[CCSD(T)//ωB97X-D3(BJ)] gas-phase reaction e + IrOCl4 → IrCl4 + O⁺ + 2e (remark: not checked against measurements; some of this molecule's thresholds have a large triples correction): thermochemical onset at 0 K = 16.63 eV
[B2GP-PLYP-D3(BJ)//ωB97X-D3(BJ)] the gas-phase dissociative electron attachment e⁻ + Zr(NMe2)2(OH)2 → Zr(NMe2)(OH)2⁻ + NMe2 (remark: not checked against measurements): thermochemical onset at 0 K = 3.48 eV
[CCSD(T)//ωB97X-D3(BJ)] dissociative electron attachment to gas-phase RuI4 yielding RuI3⁻ + I (remark: not checked against measurements; a large triples correction): thermochemical onset at 0 K = -2.03 eV
[B2GP-PLYP-D3(BJ)//ωB97X-D3(BJ)] gas-phase dissociative ionization e⁻ + GeMe3(NMe2) → GeMe2(NMe2)⁺ + CH3 + 2 e⁻ (remark: not checked against measurements): thermochemical onset at 0 K = 8.87 eV
[CCSD(T)//ωB97X-D3(BJ)] gas-phase dissociative electron attachment e⁻ + WCpH2 → WH2⁻ + Cp (remark: not checked against measurements; a ground state's spin is unsure): thermochemical onset at 0 K = 3.49 eV
[r²SCAN-D4//ωB97X-D3(BJ)] formation of the SnClI2⁺/Cl⁻ ion pair in electron collisions with free SnCl2I2 molecules (remark: not checked against measurements): thermochemical onset at 0 K = 7.82 eV
[B2GP-PLYP-D3(BJ)//ωB97X-D3(BJ)] gas-phase electron-impact dissociative ionization e + SiHBrI2 → SiBrI2⁺ + H + 2e (remark: not checked against measurements): thermochemical onset at 0 K = 10.76 eV
[PBE0-D3(BJ)//ωB97X-D3(BJ)] electron-induced cleavage of a free Y(SiH3)Cl2 molecule into neutral YCl2, the SiH3⁺ fragment ion and 2 outgoing electrons (remark: not checked against measurements): thermochemical onset at 0 K = 10.62 eV
[CCSD(T)//ωB97X-D3(BJ)] gas-phase dissociative ionization e⁻ + ZrMe4 → ZrMe3 + CH3⁺ + 2 e⁻ (remark: not checked against measurements): thermochemical onset at 0 K = 13.02 eV
[B2GP-PLYP-D3(BJ)//ωB97X-D3(BJ)] gas-phase dissociative electron attachment e⁻ + Hf(NH2)(NMe2) → Hf(NMe2) + NH2⁻ (remark: not checked against measurements): thermochemical onset at 0 K = 3.82 eV
[ωB97M-V//ωB97X-D3(BJ)] the gas-phase ion-pair formation e⁻ + Si(CH2SiMe3)Cl3 → Si(CH2SiMe3)Cl2⁺ + Cl⁻ + e⁻ (remark: not checked against measurements): thermochemical onset at 0 K = 7.85 eV
[PBE0-D3(BJ)//ωB97X-D3(BJ)] gas-phase dissociative ionization e⁻ + Hf(MeCp)(NMe2)3 → Hf(MeCp)(NMe2)2⁺ + NMe2 + 2 e⁻ (remark: not checked against measurements): thermochemical onset at 0 K = 8.89 eV
[B2GP-PLYP-D3(BJ)//ωB97X-D3(BJ)] the gas-phase dissociative ionization e⁻ + InMe(tBu) → In(tBu) + CH3⁺ + 2 e⁻ (remark: not checked against measurements): thermochemical onset at 0 K = 10.84 eV
[PBE0-D3(BJ)//ωB97X-D3(BJ)] the gas-phase ion-pair formation e⁻ + SiCl3(OPh) → SiCl3⁻ + OPh⁺ + e⁻ (remark: not checked against measurements): thermochemical onset at 0 K = 9.86 eV
[B2GP-PLYP-D3(BJ)//ωB97X-D3(BJ)] gas-phase ion-pair formation e⁻ + Ti(NMe2)(OH)3 → Ti(NMe2)(OH)2⁺ + OH⁻ + e⁻ (remark: not checked against measurements): thermochemical onset at 0 K = 9.27 eV
[r²SCAN-D4//ωB97X-D3(BJ)] gas-phase reaction e + GaF2I → GaFI + F⁺ + 2e (remark: not checked against measurements): thermochemical onset at 0 K = 22.53 eV
[CCSD(T)//ωB97X-D3(BJ)] gas-phase dissociative electron attachment e⁻ + Bi(vinyl) → Bi + C2H3⁻ (remark: not checked against measurements): thermochemical onset at 0 K = 1.36 eV
[B2GP-PLYP-D3(BJ)//ωB97X-D3(BJ)] gas-phase dissociative electron attachment e⁻ + Hmmp → CH3OCH2C(CH3)OH⁻ + CH3, parent molecule: 1-methoxy-2-methyl-2-propanol (remark: not checked against measurements): thermochemical onset at 0 K = 3.51 eV
[ωB97M-V//ωB97X-D3(BJ)] electron-attachment-induced dissociation of gaseous VS into S⁻ and a neutral vanadium atom (remark: not checked against measurements; a ground state's spin is unsure): thermochemical onset at 0 K = 1.98 eV
[CCSD(T)//ωB97X-D3(BJ)] formation of the Ir(OH)⁺/O⁻ ion pair in electron collisions with free IrO(OH) molecules (remark: not checked against measurements; some of this molecule's thresholds have a large triples correction): thermochemical onset at 0 K = 13.43 eV
[B2GP-PLYP-D3(BJ)//ωB97X-D3(BJ)] gas-phase dissociative ionization e⁻ + GeCl4(NMe3) → GeCl4 + NMe3⁺ + 2 e⁻ (remark: not checked against measurements): thermochemical onset at 0 K = 8.00 eV
[B2GP-PLYP-D3(BJ)//ωB97X-D3(BJ)] the gas-phase ion-pair formation e⁻ + PO(OH)2 → PO(OH)⁺ + OH⁻ + e⁻ (remark: not checked against measurements): thermochemical onset at 0 K = 11.54 eV
[ωB97M-V//ωB97X-D3(BJ)] gas-phase reaction e + SiF2Br → SiF2 + Br⁺ + 2e (remark: not checked against measurements): thermochemical onset at 0 K = 13.40 eV
[r²SCAN-D4//ωB97X-D3(BJ)] the gas-phase dissociative electron attachment e⁻ + Al(OH) → Al⁻ + OH (remark: not checked against measurements): thermochemical onset at 0 K = 4.87 eV
[r²SCAN-D4//ωB97X-D3(BJ)] gas-phase dissociative electron attachment e⁻ + ZrCl3(OEt) → ZrCl2(OEt)⁻ + Cl (remark: not checked against measurements): thermochemical onset at 0 K = 4.30 eV
[r²SCAN-D4//ωB97X-D3(BJ)] gas-phase dissociative ionization e⁻ + NiCl2(py) → NiCl(py) + Cl⁺ + 2 e⁻, py: pyridine (remark: not checked against measurements): thermochemical onset at 0 K = 16.57 eV
[B2GP-PLYP-D3(BJ)//ωB97X-D3(BJ)] gas-phase electron-impact dissociative ionization e + CHFBr2 → CFBr2⁺ + H + 2e (remark: this method's mean absolute error is over its lab check's limit): thermochemical onset at 0 K = 11.98 eV
[PBE0-D3(BJ)//ωB97X-D3(BJ)] gas-phase dissociative ionization e⁻ + SnHMe → SnH⁺ + CH3 + 2 e⁻ (remark: not checked against measurements): thermochemical onset at 0 K = 9.61 eV
[ωB97M-V//ωB97X-D3(BJ)] Ni(C2H4)⁻ formation through loss of neutral CO in DEA to gaseous Ni(C2H4)(CO) (remark: not checked against measurements): thermochemical onset at 0 K = 1.67 eV
[B2GP-PLYP-D3(BJ)//ωB97X-D3(BJ)] reaction Si(CF3)Cl2(g) + e⁻ → SiCl2(g) + CF3⁻(g) (remark: not checked against measurements): thermochemical onset at 0 K = 0.03 eV
[CCSD(T)//ωB97X-D3(BJ)] dissociative electron attachment to gas-phase Zr(NH2) giving NH2⁻ and Zr (remark: not checked against measurements; a ground state's spin is unsure; an atom's spin-orbit lowering may be too small): thermochemical onset at 0 K = 3.31 eV
[CCSD(T)//ωB97X-D3(BJ)] formation of the Ti(OH)⁺/Cl⁻ ion pair in electron collisions with free TiCl(OH) molecules (remark: not checked against measurements): thermochemical onset at 0 K = 8.30 eV